Computed values

Crystal & Symmetry & System & Method & Remark & Average electron effective mass [mₑ] \\
\hline
C$_{16}$H$_{10}$ZnN$_{4}$S$_{4}$ & C2 & (010)-plane biaxial strain: +1% & rVV10 & - & 3.11 \\
HfVO$_{4}$ & C2/m & - & DFT-r2SCAN & doubtful & 4.19 \\